{"formula": "low-density a-InGaZnO4 (ρ = 4.75 g/cm³)", "case": "In atom (bonded to 5 O; 3.63 Å from the defect) at an O vacancy holding one H (charge -1; as H on metal; the missing O was bonded to 3 In; nearest metals In at 2.0 Å, In at 2.6 Å, In at 2.9 Å, Zn at 3.1 Å and In at 3.6 Å)", "xc": "r2SCAN", "remark": "not checked against measurements; a learned potential made the glass; metals trap two of the electrons, and in HSE06 such forms are almost never as stable as charge +1; without the cell's charged background, about 0.2 eV higher per unit of positive charge; with the core hole its sign may differ", "initial-state indium 1s core-electron binding energy minus its mean value in the film without defects [eV]": 0.22, "initial-state chemical shift of the In 1s XPS binding energy from the same atom's defect-free value [eV]": 0.04}